[DFT (PBEsol)] tetragonal HfNb₂Mo (P4/mmm), lead on the niobium site, substitution level 1/16: substitutional energy = 0.65 eV